A Zn atom (bonded to 5 O; 3.26 Å from the defect) at an O vacancy holding one H (charge +1; as H on metal; the missing O was bonded to 2 Ga and 2 Zn; nearest metals Ga at 1.8 Å, Ga at 1.9 Å, Zn at 2.6 Å, Zn at 3.3 Å and Zn at 3.6 Å) in low-density a-InGaZnO₄ model with ρ = 5.24 g·cm⁻³ was studied in r2SCAN (remark: not checked against measurements; a learned potential made the glass; without the cell's charged background, about 0.2 eV higher per unit of positive charge; with the core hole its sign may differ), where its Zn 1s binding energy shift without final-state effects, relative to the Zn average in the defect-free film equals -0.31 eV and its change in the atom's initial-state Zn 1s binding energy on introducing the defect equals 0.02 eV.